Calculated properties

## aluminum nitride, Co(Al) defect, charge -1, spin 3/2, about C3v symmetry, nucleus: Co with 4 N at 2.02 to 2.03 Å, part of the defect and with the most spin
DFT-HSE06 results
remark: transition-metal guests' couplings missed their lab check; the orbital term is left out, and may be large
A_iso(⁵⁹Co): -116 MHz
anisotropic ⁵⁹Co hyperfine parameter b (A∥ = a + 2b): -4.05 MHz